DFT results

Mo2P4O15 (P2_1) | r2SCAN+U | largest local moment: 0.43 μ_B | magnetization: 0.00 T | energy of the lowest non-ferromagnetic order relative to the ferromagnetic state: -2 meV per magnetic atom
Zn2SiS2 (Cm), (1 0 -2) surface | r²SCAN (remark: may be polar) | E_surf: 1.0 J m-2
LiAgV2Te3 (P6_3mc) | r²SCAN | largest local moment: 2.62 μ_B | magnetization: 0.00 T | energy of the lowest non-ferromagnetic order relative to the ferromagnetic state: -91 meV per magnetic atom
Be2(NH3)B2N2F4 (R3) | HSE06 with spin-orbit coupling where it matters, at 300 K | valence-band DOS effective mass m_d* from HSE06: 2.58 m_0
LaPdSb (P6_3mc) | r²SCAN | magnetization M: 0.0 μ_B/atom
SrRh2Al4Si2 (P4/mmm) | r²SCAN | formation energy from the elements: -0.7 eV/atom
CuZn2Sb2O8 (C2/m) | r²SCAN | rigidity modulus: 50 GPa | modulus of elasticity: 134 GPa
ordered Zr0.75Ti0.25N (R-3m), (01-15) surface | r²SCAN | work function φ: 2.7 eV